Computed values

Calculations on an O atom (bonded to 3 In; 3.45 Å from the defect) at an O vacancy holding one H (charge -1; as H on metal; the missing O was bonded to 2 In, 1 Ga and 1 Zn; nearest metals Ga at 1.7 Å, Zn at 2.6 Å, In at 2.6 Å, In at 3.0 Å and Zn at 3.4 Å) in low-density a-InGaZnO₄ (ρ = 4.75 g/cm³) with r²SCAN (remark: such values missed their lab check; a learned potential made the glass; it may ionize in a larger cell; metals trap two of the electrons, and in HSE06 such forms are almost never as stable as charge +1; includes a lasting rearrangement of the glass) yield a ¹⁷O QCC (C_Q) of 5.25 MHz and an EFG tensor asymmetry of 0.67.